Simulation summary

diamond cubic Si, substitutional Au dopant next to an interstitial Fe atom (Au_Si–Feᵢ), charge 0, spin 3/2, about Cs symmetry, nucleus: Au with 4 Si at 2.33 to 2.47 Å and 1 Fe at 2.56 Å, part of the defect, 2.56 Å from the atom with the most spin | PBEsol on HSE06 geometries (remark: another electronic state than HSE06's; not a gapped ground state in this method) | net unpaired spin inside the atomic Voronoi polyhedron: 0.046 electrons
single manganese adatom on a bare MgO(100) surface, no reaction with the surface | r²SCAN+rVV10 (remark: this method missed its lab check) | energy gain on adsorption of an isolated atom, E(slab) + E(free atom) − E(adatom/slab): 0.98 eV
4H-SiC slab with a bare (112̄0) face, C atom (in C2H5S; bonded to 3 H and C) of reacted EtSH (split into C2H5S (on Si) and H (on C)), coverage 0.93 × 10¹⁴ cm⁻² | r²SCAN ΔSCF on r²SCAN+rVV10 geometries (remark: its lab check passed, but had no case like this; other products may be lower) | C 1s binding energy (referenced to the vacuum level of the adsorbate-free surface, calibrated to one measured line): 289.85 eV | C 1s core-level shift with respect to the substrate line: 2.04 eV | C 1s initial-state shift vs. the substrate line: 0.15 eV | C 1s final-state shift vs. the substrate line: 1.89 eV
the aqueous oxidation of the Ge-Ge bond of Ge(GeH3)2(OH)-GeH3 (a cluster model of germanium) by peracetic acid with HF, 3 further explicit waters, etchant at 1 mol/L, its parts already together, multistep oxidation | ωB97M-V/SMD//B3LYP-D4 (remark: this method missed its lab check; the change with temperature is unreliable; probably too high, as this functional overestimates saddles with a long O-O bond; ωB97M-V's barriers for Ge and SiGe are far above those from measured etch rates) | maximum Gibbs energy rise from the reactants or any minimum to a later transition state at 80 °C: 109.6 kJ mol⁻¹ | log10 of the Eyring rate constant per bond (s⁻¹) at 80 °C and 1 M preassociated etchant: -3.3
β-Si3N4(0001) with 6.0 NH2 and 6.0 NH per nm², reaction N-H* + SnMe4 → N-SnMe3* + CH4 (first ligand exchange), 1.50 nm² cell | HSE06-D3(BJ)//r²SCAN+rVV10 with a CCSD(T) cluster correction (remark: r2SCAN+rVV10 missed its lab check on barriers) | activation energy from the adsorbed state: 2.03 eV | transition-state energy relative to the separated reactants: 1.48 eV | reverse barrier height measured from the adsorbed product state: 2.45 eV | overall activation energy (maximum energy increase from any state to any later state, including desorption): 2.03 eV
Si₂H₆ on the bare (101̄0) surface of wurtzite ZnO, not dissociated, surface concentration 0.75E14 cm-2 | rev-vdW-DF2//r²SCAN+rVV10 (remark: not checked against measurements; at best metastable, as a reacted form is lower in r2SCAN+rVV10) | adsorption energy, negative when adsorption is favourable: -0.67 eV
underdense amorphous InGaZnO₄ of density 5.53 g/cm³, O atom (bonded to 2 In and 1 Ga; 2.57 Å from the defect) at an O vacancy with one H 2.6 Å away (charge -1; as H on metal; the missing O was bonded to 2 In and 1 Zn; the metals nearest to the vacant site are In at 1.5 Å, In at 1.9 Å, Zn at 3.3 Å, Zn at 3.4 Å and Zn at 3.5 Å) | HSE06 on r²SCAN geometries (remark: such values missed their lab check; a learned potential made the glass; the structure isn't a minimum in HSE06; metals trap two of the electrons, and in HSE06 such forms are almost never as stable as charge +1) | ¹⁷O QCC (C_Q): 5.95 MHz
entrance-channel complex of the gas-phase Nb(CH₃)₃Cl₂ + SiCl₃ → Nb(CH₃)₃Cl + SiCl₄ abstraction, doublet state | ωB97X-D3(BJ) | molar entropy at 298 K and 1 bar referenced to the isolated reactants: -147.8 J/(mol K) | sum of Hirshfeld atomic charges Σq over the fragment from reactant 1: 0.00 e | α minus β electron population on the first reactant's atoms: 0.05
amorphous Al2O3 on amorphous SiO2, O atom (bonded to 2 Si at 1.60 to 1.61 Å with an angle of 150°; 2.4 Å from the defect's centre; 6.4 Å into the amorphous SiO2 from the other interface) at an O vacancy (charge 0; 5.9 Å into the amorphous SiO2 from the interface) in a stack | HSE06 ΔSCF (remark: atoms' shifts narrowly missed their lab check; one small model of the interface; includes this model's interface dipole) | EB − ⟨EB⟩ for O 1s (average taken inside the amorphous Al₂O₃ without the defect): 0.39 eV
H₃PO₄-assisted water attack on Si(SiH₃)₃–Br (molecular model of halogen-etched silicon) with Si–Br bond rupture in aqueous solution, plus 3 explicit H2O, etchant conc. 1 M, proceeding associatively | r²SCAN-D4/SMD//B3LYP-D4 (remark: this method missed its lab check; another of the molecules may react from a side branch more easily; rough, as its top isn't a saddle) | maximum Gibbs energy rise from the reactants or any minimum to a later transition state at 25 °C: 36.8 kJ mol⁻¹ | per-bond log10 TST rate (rate in s⁻¹) for 1 M etchant at T = 25 °C: 6.3
polar Pca2₁ phase of HfO₂ with 6.25 cat.% Mg and compensating vacancies on 3.12% of O sites, film orientation (001), biaxial strain -2%, one Hf₃₀Mg₂O₆₂ SQS, switching path: uniform, via tetragonal | r2SCAN meta-GGA (remark: not checked against measurements; the tetragonal structure is distorted) | activation barrier for ferroelectric switching: 49.5 meV per formula unit | energy offset of the reversed-polarization state from the starting state, without dopant migration: 7.5 meV per formula unit | half the switched polarization along c: 50.1 μC/cm2
CO(ads) on the clean (001) surface of tetragonal W₂N isotypic with β-Mo₂N, not dissociated, surface concentration 0.68E14 cm-2 | r²SCAN+rVV10 (remark: the surface is metastable, as it has a lower form) | surface distortion energy: 0.28 eV | deformation energy of the adsorbate: 0.05 eV | adsorbate-surface interaction energy E_int at the adsorbed geometry: -2.49 eV | Ec^nl contribution to E_ads: -0.13 eV | change in zero-point energy upon adsorption: 0.08 eV | highest harmonic ν̃ of the adsorbate: 1967 cm⁻¹